At the the study of a defect (r2SCAN, against HSE06's band edges, with one trapped carrier's self-interaction removed) level, antimony substituting for tellurium in MgCdZn<sub>2</sub>Te<sub>4</sub> (I-42m) shows a defect's formation energy in mid-gap, under the growth that favours it of 0.62 eV.
At the r2SCAN meta-GGA level, Y<sub>12</sub>Co<sub>35</sub>AgB<sub>24</sub> (Cmmm) shows a volume of 11 Å³/atom.